Computed values

At the GGA-PBE level, Mg2Mn2N in P4/mmm (+1% uniaxial strain along [100]) (remark: not the ground state) shows a volume of 13.9 Å³/atom.
At the GGA-PBE level, WCr$_3$O$_8$ in Pm (-1% biaxial strain in the (001) plane) shows a volume of 11.1 Å³/atom.
According to GGA-PBEsol, Zr2AlBiTe2 in P-4m2 has a volume of 23.1 Å³/atom.
According to PET-MAD-S 1.6+D3(BJ) (machine-learned potential), Li$_6$NbAsO$_8$ in P2 (+2% uniaxial strain along [010]) has a volume of 8.7 Å³/atom.